Within r2SCAN, Sb substituting for Ge (site 1 of 3) in a sheet of Ge4SSe3 (1 in 16) (remark: doubtful) is found to have a work function of 3.31 eV.

Within LDA, CaGa2PdPt(100) (P4/nmm) (thickness t = 8.2 Å) is found to have a work function of 4.03 eV.

The point defect Pb_Al in AlCN2Ti4 (P63/mmc) (Pb doping level: 12.5%) was studied in r2SCAN, where its lattice constant a equals 3.011 Å, its lattice constant c equals 23.52 Å, its mean distance from the doped site to its 12 nearest neighbours equals 2.945 Å and its change in volume per atom equals 0.790 %.

The (110) surface of Sr2MgZn (P4/mmm) (13.7 Å film) was studied in rMS-RPBEl, where its work function equals 2.55 eV.

Within HSE06, AsAuSr(11-20) (P63/mmc) (thickness t = 6.7 Å) is found to have an ionization energy of 4.13 eV.

Within PET-OMat-S+D3(BJ) (machine-learned potential), Te substituting for Cl (site 2 of 2) in Rb4AuICl2 (P2/m) (1 in 8) is found to have a substitution energy of 3.26 eV.

Within r2SCAN+SOC, the neutral point defect V_Ag (site 2 of 3) in Ag5Au4Pd (P4/mmm) (40-atom host supercell) is found to have a density of states within about 0.4 eV of the Fermi level of 0.326 states/eV per atom.

Within r2SCAN, InIr2Mg(110) (Fm-3m) (thickness t = 11.1 Å) is found to have a mean distance to the nearest neighbour of 2.686 Å, a distance between the film's outermost nuclei of 9.377 Å and a shortest distance between two atoms of 2.605 Å.

GeLaTi(100) (P4/nmm) (thickness t = 10.3 Å) was studied in HSE06 (remark: doubtful: it includes the strain energy of another functional's geometry), where its surface energy equals 1.32 J/m2.

Cs2I5Tl3 (C2/m) was studied in HSE06, where its calculated band gap equals 3.55 eV.

Within optB88-vdW, a neutral Hf vacancy (site 2 of 3) in Hf5TiC2N4 (P-3m1) (36-atom cell) is found to have a density of states within about 0.4 eV of the Fermi level of 0.197 states/eV per atom.

Within HISS, the neutral point defect v_Sc in Cr2O6ScV (R3) (40-atom host supercell) is found to have a calculated widest gap near the Fermi level of 3.560 eV, a calculated gap between filled and empty levels of 3.560 eV, a net spin moment of the cell of 19 μB and a largest spin moment on one atom of 2.629 μB.

AgAl3Ga2(010) (C2/m) (thickness t = 13.0 Å) was studied in PET-OMAD-S (machine-learned potential), where its surface energy equals 0.87 J/m2.

Within r2SCAN+D3(BJ), the neutral point defect Se_S (site 2 of 2) in Mo4S2Se5Te (Pm) (24-atom host supercell) is found to have a mean outward shift of the defect site's first shell of neighbours of 0.025 Å and a largest shift of a host atom of 0.033 Å.

S7SeZn8 (P-4m2) was studied in M05-2X, where its calculated widest gap near the Fermi level equals 5.401 eV and its calculated gap between filled and empty levels equals 5.401 eV.

Within N12, a (10-11) film of HfB2 (hafnium diboride) (~15 Å thick) is found to have a calculated band gap of 0.00 eV.

AlCr3Se8Zn2 (R-3m) was studied in HSE12, where its calculated band gap equals 1.67 eV.

CaHgSn(10-10) (P63mc) (thickness t = 4.2 Å) was studied in r2SCAN+SOC, where its work function equals 3.65 eV.

NiPd5(10-10) (R32) (thickness t = 8.1 Å) was studied in GAM (remark: doubtful: it includes the strain energy of another functional's geometry), where its surface energy equals 1.38 J/m2.

Within PBEsol, chalcopyrite AgAlS2 (I-42d) is found to have a lattice constant a of 5.628 Å and a lattice constant c of 10.45 Å. In experiments on it, a = 5.707, c = 10.28 Å (chalcopyrite, 298 K).

Ag2SrZn2(100) (P4/nmm) (thickness t = 4.5 Å) was studied in BEEF-vdW (remark: doubtful: it includes the strain energy of another functional's geometry), where its surface energy equals 0.63 J/m2.

Pb substituting for Bi in BiIn3Se6 (P21/m) (1 in 4) was studied in LDA, where its calculated widest gap near the Fermi level equals 0.871 eV and its calculated gap between filled and empty levels equals 0.000 eV.

Within PBEsol, Zr4CoAg (P4/mcc) is found to have a bulk modulus of 118 GPa.

Within PBEsol, Ag3Cl17Cr3Rb6Se (P1) is found to have a calculated gap between filled and empty levels of 0.108 eV.

Ca2In3Rh(10-10) (P63/mmc) (thickness t = 10.2 Å) was studied in r2SCAN, where its work function equals 3.19 eV.

InSnZn (F-43m) was studied in r2SCAN, where its formation energy equals 0.08 eV/atom.

The point defect Si_O (6-fold site) in orthorhombic perovskite potassium metaniobate (site fraction 1/18) was studied in TPSSh (remark: doubtful), where its calculated widest gap near the Fermi level equals 1.135 eV.

Within PET-OMat-S (machine-learned potential), AgHf3Mn2(110) (P4/mmm) (thickness t = 4.4 Å) is found to have a surface energy of 1.67 J/m2.

Within HSE06, the point defect S_O (site 5 of 5) in SiO2 (silicon(IV) oxide) (Cmc21) (S doping level: 6.25%) is found to have a lattice constant a of 8.510 Å, a lattice constant b of 10.49 Å, a lattice constant c of 8.848 Å, a mean distance from the doped site to its 2 nearest neighbours of 2.117 Å and a change in volume per atom of 0.259 %.

CaPd2GeSi (I4mm) was studied in HSE06, where its calculated band gap equals 0.00 eV.

Bi4Sc5Te (I4/m) was studied in r2SCAN, where its formation energy equals -0.96 eV/atom.

Al5As2GaSb4 (P3m1) was studied in r2SCAN, where its calculated widest gap near the Fermi level equals 0.592 eV and its calculated gap between filled and empty levels equals 0.592 eV.